crystal	case	functional	remark	result
clean RuAl(110)	ordered monolayer of the phosphonic acid C4H11O3P (R-PO(OH)2 → RPO3H* + ½ H2, R = butyl), 3.99 × 10¹⁴ molecules/cm², 1 per cell	rev-vdW-DF2	r2SCAN+rVV10's magnetism here may be an artefact	number of gauche bonds in the tails 0 per cell; mean number of bonds to the surface 2 per molecule; bond length from the molecule's O to the surface's Al 1.89 Å; bond length from the molecule's O to the surface's Ru 2.22 Å
bare m-HfO2(001) surface	ordered monolayer of the carboxylic acid C12H22O2 (R-COOH → RCOO* + H*, R = undec-10-enyl, H* on a surface anion), 3.79 × 10¹⁴ molecules/cm², 1 per cell	rev-vdW-DF2	includes a rearrangement of the surface	number of gauche bonds in the tails 0 per cell; mean number of bonds to the surface 3 per molecule; mean bond length from the molecule's O to the surface's Hf 2.34 Å
clean Ta(110)	ordered monolayer of the thiol C11H24S (R-SH → RS* + ½ H2, R = undecyl), 5.21 × 10¹⁴ molecules/cm², 2 per cell	rev-vdW-DF2	-	number of gauche bonds in the tails 0 per cell; mean number of bonds to the surface 3.5 per molecule; mean bond length from the molecule's S to the surface's Ta 2.52 Å
clean NiAl(110)	ordered monolayer of the carboxylic acid C13H23F3O2 (R-COOH → RCOO* + ½ H2, R = 12,12,12-trifluorododecyl), 2.89 × 10¹⁴ molecules/cm², 1 per cell	rev-vdW-DF2	-	number of gauche bonds in the tails 0 per cell; mean number of bonds to the surface 2 per molecule; mean bond length from the molecule's O to the surface's Al 1.90 Å
clean RuO2(110)	ordered monolayer of the phosphonic acid C8H19O3P (R-PO(OH)2 → RPO3H* + H*, R = octyl, H* on a surface anion), 3.4 × 10¹⁴ molecules/cm², 2 per cell	rev-vdW-DF2	r2SCAN+rVV10's magnetism here may be an artefact; without spin, though the layer may be magnetic	number of gauche bonds in the tails 0 per cell; mean number of bonds to the surface 1.5 per molecule; mean bond length from the molecule's O to the surface's Ru 2.07 Å
clean wz-ZnO(10-10) surface	ordered monolayer of the alcohol C8H18O (R-OH → RO* + H*, R = octyl, H* on a surface anion), 3.98 × 10¹⁴ molecules/cm², 2 per cell	rev-vdW-DF2	protons moved, so the layer isn't quite the equation's product	number of gauche bonds in the tails 0 per cell; mean number of bonds to the surface 1 per molecule; mean bond length from the molecule's O to the surface's Zn 1.98 Å
clean Al(111)	ordered monolayer of the thiol C10H5F17S (R-SH → RS* + ½ H2, R = 1H,1H,2H,2H-perfluorodecyl), 2.42 × 10¹⁴ molecules/cm², 1 per cell	rev-vdW-DF2	-	number of gauche bonds in the tails 0 per cell; mean number of bonds to the surface 2 per molecule; mean bond length from the molecule's S to the surface's Al 2.46 Å